Calculated properties

The reaction Al-N + HCl → Al-Cl + H-N of one molecule with one Al-N bond in amorphous AlN network (reaction at one typical 1.92 Å bond, where the attacked Al has 4 N ligands and the departing N binds 4 Al at 102°, 106° and 124° to that bond) was studied in r2SCAN+rVV10 (remark: this method missed its lab check on reaction energies; a learned potential made the glass; other bonds change too; the search is unsure in glasses with a metal; the molecule falls apart with no barrier), where its ΔGr (T = 25 °C, pi = 1 bar for every gas) equals 2.96 eV, its ΔGr (T = 400 °C, pi = 1 bar for every gas) equals 3.61 eV and its ΔGr (T = 900 °C, pi = 1 bar for every gas) equals 4.46 eV.
The reaction Si-CH3 + NH3 → Si-NH2 + CH4 of one molecule with one Si-CH3 bond in porous organosilicate glass (SiCOH) with two methyl groups to three Si (modelled as Si27C18O45H54) (at one 1.84 Å bond picked as typical, with the attacked Si bonded to 3 O and 1 C, and the leaving C to 3 H and 1 Si at angles of 109°, 111° and 112° to the bond) was studied in r2SCAN+rVV10 (remark: this method missed its lab check on reaction energies; the glass is a bond-switching model), where its Gibbs free energy of reaction at 25 °C with the byproduct released to the gas phase and each gas at 1 bar equals -0.66 eV, its Gibbs free energy of reaction at 400 °C with the byproduct released to the gas phase and each gas at 1 bar equals -0.64 eV and its Gibbs free energy of reaction at 900 °C with the byproduct released to the gas phase and each gas at 1 bar equals -0.60 eV.